Calculated properties

Task: estimate the r2SCAN result for In7AlP6Sb2 (Pm).
Answer: formation energy -0.32 eV per atom